Simulation summary

At the rev-vdW-DF2 level, S diffusion along the coincidence interface of Cu(111) with two sheets of 2H-MoS2 (19:12 heterointerface supercell, azimuthal angle 6.6°, misfit strain of -0.2% and -0.2% accommodated in MoS₂) (remark: the same calculation in r2SCAN missed its lab check; an idealized interface) shows an activation energy for migration of the S–vacancy pair on Cu sites along [1̄01] of 0.72 eV and an activation energy for migration of the S–vacancy pair on Cu sites along [12̄1] of 0.72 eV.